Task: estimate the r2SCAN-D4//ωB97X-D3(BJ) result for the gas-phase ligand exchange HfHCl3 + SiH4 → HfH2Cl2 + SiH3Cl (remark: not checked against measurements).
Answer: enthalpy of reaction at 298 K 130.3 kJ/mol

Task: estimate the CCSD(T)//ωB97X-D3(BJ) result for the gas-phase ligand exchange AlF3 + SiH(CH3)3 → AlHF2 + SiF(CH3)3 (remark: not checked against measurements).
Answer: enthalpy of reaction at 298 K 15.0 kJ/mol